Simulation summary

[DFT (r2SCAN)] palladium bismuth arsenide (Pd3Bi2As) (Cmc21): spectral width of the hyperbolic regime = 0.00 eV, average interband contribution to Im(ε) in the 800–2500 nm range = 56
[DFT (r2SCAN)] strontium magnesium iridium arsenide (Sr2MgIr3As4) (P-4m2): spectral width of the hyperbolic regime = 0.00 eV, average interband contribution to Im(ε) in the 800–2500 nm range = 29
[DFT (r2SCAN)] strontium palladium germanide (Sr2Pd6Ge3) (P-62m): spectral width of the hyperbolic regime = 0.00 eV, average interband contribution to Im(ε) in the 800–2500 nm range = 33
[DFT (r2SCAN)] Cu5Al intermetallic (Cmmm): spectral width of the hyperbolic regime = 0.00 eV, average interband contribution to Im(ε) in the 800–2500 nm range = 23
[DFT (r2SCAN)] Au3In2Sn2 (C2/m): spectral width of the hyperbolic regime = 0.00 eV, average interband contribution to Im(ε) in the 800–2500 nm range = 64
[DFT (r2SCAN)] MnPt6Al intermetallic (P4/mmm): spectral width of the hyperbolic regime = 0.00 eV, average interband contribution to Im(ε) in the 800–2500 nm range = 34
[DFT (r2SCAN)] ScZrAu2 intermetallic (Pm): spectral width of the hyperbolic regime = 0.00 eV, average interband contribution to Im(ε) in the 800–2500 nm range = 39
[DFT (r2SCAN)] Y8GeP3S4 (R-3m): spectral width of the hyperbolic regime = 0.00 eV, average interband contribution to Im(ε) in the 800–2500 nm range = 1.3
[DFT (r2SCAN)] La2ScPd3Ga4 intermetallic (P-4m2): spectral width of the hyperbolic regime = 0.00 eV, average interband contribution to Im(ε) in the 800–2500 nm range = 41
[DFT (r2SCAN)] Nb3Pd2 (I4/mmm): spectral width of the hyperbolic regime = 0.00 eV, average interband contribution to Im(ε) in the 800–2500 nm range = 49
[DFT (r2SCAN)] Sr2Zn5Sn (Cmcm): spectral width of the hyperbolic regime = 0.00 eV, average interband contribution to Im(ε) in the 800–2500 nm range = 40
[DFT (r2SCAN)] Sc2RhPtGa4 intermetallic (Amm2): spectral width of the hyperbolic regime = 0.00 eV, average interband contribution to Im(ε) in the 800–2500 nm range = 26
[DFT (r2SCAN)] Mg2Pt5Au intermetallic (Pbam): spectral width of the hyperbolic regime = 0.00 eV, average interband contribution to Im(ε) in the 800–2500 nm range = 38
[DFT (r2SCAN)] calcium rhodium arsenide (CaRh2As2) (P4/nmm): spectral width of the hyperbolic regime = 0.00 eV, average interband contribution to Im(ε) in the 800–2500 nm range = 36
[DFT (r2SCAN)] Zr3Mn2Ag (P4/mmm): spectral width of the hyperbolic regime = 0.00 eV, average interband contribution to Im(ε) in the 800–2500 nm range = 30
[DFT (r2SCAN)] MgPdSn intermetallic (P-62m): spectral width of the hyperbolic regime = 0.00 eV, average interband contribution to Im(ε) in the 800–2500 nm range = 42
[DFT (r2SCAN)] SrCa2Mg3 intermetallic (P4/mmm): spectral width of the hyperbolic regime = 0.00 eV, average interband contribution to Im(ε) in the 800–2500 nm range = 11
[DFT (r2SCAN)] Ca7Pd2Au2 intermetallic (Imm2): spectral width of the hyperbolic regime = 0.00 eV, average interband contribution to Im(ε) in the 800–2500 nm range = 35
[DFT (r2SCAN)] MgRh6Zn (C2/m): spectral width of the hyperbolic regime = 0.00 eV, average interband contribution to Im(ε) in the 800–2500 nm range = 70
[DFT (r2SCAN)] Li3Cu4Ga2 intermetallic (P-3m1): spectral width of the hyperbolic regime = 0.00 eV, average interband contribution to Im(ε) in the 800–2500 nm range = 30
[DFT (r2SCAN)] yttrium iridium boride (Y3Ir7B2) (R-3m): spectral width of the hyperbolic regime = 0.00 eV, average interband contribution to Im(ε) in the 800–2500 nm range = 51
[DFT (r2SCAN)] SrCu4Al6 (P-6m2): spectral width of the hyperbolic regime = 0.00 eV, average interband contribution to Im(ε) in the 800–2500 nm range = 54
[DFT (r2SCAN)] praseodymium platinum silicide (PrPtSi) (I41md): spectral width of the hyperbolic regime = 0.00 eV, average interband contribution to Im(ε) in the 800–2500 nm range = 38
[DFT (r2SCAN)] LaYRh2 intermetallic (P4/mmm): spectral width of the hyperbolic regime = 0.00 eV, average interband contribution to Im(ε) in the 800–2500 nm range = 36